First-principles data

Compound	Space group	Theory	Result
Tl3Sc3TiSe8	R-3m	r²SCAN+rVV10	4p orbital population per Se atom (occupied states) 4.7; occupied Se 4p band center relative to the valence band maximum -2.98 eV
KFePdO4	P2/m	r²SCAN+U shifted to the HSE06 gap	RI (long-wavelength limit) 2.18; ion-clamped dielectric constant 4.74; real part of the complex refractive index at 589 nm 2.30; Δn(λ → ∞) 0.371; Δn at 589 nm 0.449; direct optical absorption onset E_onset at 1 μm⁻¹ 3.05 eV